DFT results

Compound	Symmetry	Functional	Result
A15 V3As	Pm-3n, cubic	phonons alone in r2SCAN, at 300 K	electron λ_mfp(300 K) 3.7 nm; phonon-limited electrical resistivity at 300 K 75.23 μΩ-cm
Nb1 Si3 Th1	P6_3/mmc, hexagonal	phonons alone in r2SCAN, at 300 K	electron λ_mfp(300 K) 9.9 nm
Sc3GaN2	P63/mmc	phonons alone in PBEsol, at 300 K	electron λ_mfp(300 K) 6.7 nm
N8 Sc5 Zr3	R-3m, rhombohedral	phonons alone in PBEsol, at 300 K	electron λ_mfp(300 K) 12.2 nm
cubic NbC	-	phonons alone in PBEsol, at 300 K	electron λ_mfp(300 K) 4.2 nm
C4 Nb2 Ti3	C2/m, monoclinic	phonons alone in r2SCAN, at 300 K	electron λ_mfp(300 K) 7.3 nm; phonon-limited electrical resistivity at 300 K 29.95 μΩ-cm
Ta3 W1	Immm, orthorhombic	the Boltzmann equation for a metal (on r2SCAN's electron-phonon coupling, with PBEsol's spin-orbit correction)	electron λ_mfp(300 K) 6.0 nm; phonon-limited electrical resistivity at 300 K 13.13 μΩ-cm; r2SCAN resistivity of a square wire of width 8 nm at 300 K, including any spin-orbit correction 15.3 μΩ-cm; τ_Drude (300 K, r2SCAN, SOC-corrected where applicable) 8.8 fs; resistivity along the most resistive direction divided by that along the least resistive (r²SCAN, any spin-orbit correction included) 2.04; ρph(300 K) along the best-conducting direction (r2SCAN, SOC-corrected where applicable) 9.60 μΩ-cm
Al1 Au1	P2_1/m, monoclinic	phonons alone in PBEsol, at 300 K	electron λ_mfp(300 K) 13.7 nm
Ta2NbC3	Immm	the Boltzmann equation for a metal (on r2SCAN's electron-phonon coupling, with PBEsol's spin-orbit correction)	electron λ_mfp(300 K) 3.7 nm; phonon-limited electrical resistivity at 300 K 22.43 μΩ-cm; r2SCAN resistivity of a square wire of width 8 nm at 300 K, including any spin-orbit correction 25.4 μΩ-cm; τ_Drude (300 K, r2SCAN, SOC-corrected where applicable) 3.9 fs; resistivity along the most resistive direction divided by that along the least resistive (r²SCAN, any spin-orbit correction included) 1.17; ρph(300 K) along the best-conducting direction (r2SCAN, SOC-corrected where applicable) 20.71 μΩ-cm
SrPtCd	Pnma	the Boltzmann equation for a metal (on r2SCAN's electron-phonon coupling, with PBEsol's spin-orbit correction)	electron λ_mfp(300 K) 13.2 nm; phonon-limited electrical resistivity at 300 K (r2SCAN, including any spin-orbit correction) 18.12 μΩ-cm; r2SCAN resistivity of a square wire of width 8 nm at 300 K, including any spin-orbit correction 27.0 μΩ-cm; τ_Drude (300 K, r2SCAN, SOC-corrected where applicable) 19.6 fs; resistivity along the most resistive direction divided by that along the least resistive (r²SCAN, any spin-orbit correction included) 1.32; ρph(300 K) along the best-conducting direction (r2SCAN, SOC-corrected where applicable) 15.21 μΩ-cm
WC-type NbN	P-6m2	phonons alone in PBEsol, at 300 K	electron λ_mfp(300 K) 20.4 nm
La3 Mg1 O1	Pm-3m, cubic	phonons alone in r2SCAN, at 300 K	electron λ_mfp(300 K) 5.4 nm; phonon-limited electrical resistivity at 300 K 26.01 μΩ-cm
O4 Sc2 Y1	Cmcm, orthorhombic	phonons alone in PBEsol, at 300 K	electron λ_mfp(300 K) 6.6 nm
Au1 Na1 Sb1	F-43m, cubic	the Boltzmann equation for a metal (on r2SCAN's electron-phonon coupling, with PBEsol's spin-orbit correction)	electron λ_mfp(300 K) 6.01 nm; phonon-limited electrical resistivity at 300 K (r2SCAN, including any spin-orbit correction) 23.96 μΩ-cm; r2SCAN resistivity of a square wire of width 8 nm at 300 K, including any spin-orbit correction 38.1 μΩ-cm; τ_Drude (300 K, r2SCAN, SOC-corrected where applicable) 7.7 fs; resistivity along the most resistive direction divided by that along the least resistive (r²SCAN, any spin-orbit correction included) 1.00; ρph(300 K) along the best-conducting direction (r2SCAN, SOC-corrected where applicable) 23.96 μΩ-cm
Ir1 Ni1 Si1	F-43m, cubic	phonons alone in PBEsol, at 300 K	electron λ_mfp(300 K) 20.2 nm
N4 Y1 Zr3	Pm-3m, cubic	phonons alone in PBEsol, at 300 K	electron λ_mfp(300 K) 6.7 nm
Hf3ZrN	Cm	phonons alone in PBEsol, at 300 K	electron λ_mfp(300 K) 5.3 nm
Cs2AgCd	R3m	phonons alone in PBEsol, at 300 K	electron λ_mfp(300 K) 11.0 nm
Hf2 Si1	I4/mcm, tetragonal	the Boltzmann equation for a metal (on r2SCAN's electron-phonon coupling, with PBEsol's spin-orbit correction)	electron λ_mfp(300 K) 10.1 nm; phonon-limited electrical resistivity at 300 K 24.37 μΩ-cm; r2SCAN resistivity of a square wire of width 8 nm at 300 K, including any spin-orbit correction 23.0 μΩ-cm; τ_Drude (300 K, r2SCAN, SOC-corrected where applicable) 16.7 fs; resistivity along the most resistive direction divided by that along the least resistive (r²SCAN, any spin-orbit correction included) 2.38; ρph(300 K) along the best-conducting direction (r2SCAN, SOC-corrected where applicable) 14.95 μΩ-cm
Ag3 Y2	I4/mmm, tetragonal	phonons alone in r2SCAN, at 300 K	electron λ_mfp(300 K) 6.64 nm; phonon-limited electrical resistivity at 300 K (r2SCAN, including any spin-orbit correction) 25.06 μΩ-cm
Hf4 N5 Zr1	I4/m, tetragonal	phonons alone in PBEsol, at 300 K	electron λ_mfp(300 K) 6.2 nm
Li1 Pd1	P-6m2, hexagonal	phonons alone in PBEsol, at 300 K	electron λ_mfp(300 K) 32.0 nm
Ag4 Al6 Ba1	P-6m2, hexagonal	phonons alone in PBEsol, at 300 K	electron λ_mfp(300 K) 12.8 nm
Nb3B3C	Cmcm	phonons alone in PBEsol, at 300 K	electron λ_mfp(300 K) 9.1 nm